First-principles data

Compound  Symmetry  System  Method  Energy relative to the unstrained cell [meV/atom]  Uniaxial stress, positive in tension [GPa]
C3 Si2 Zr1  No. 44  uniaxially strained by -1.5% along [010]  r2SCAN  1.842  -3.239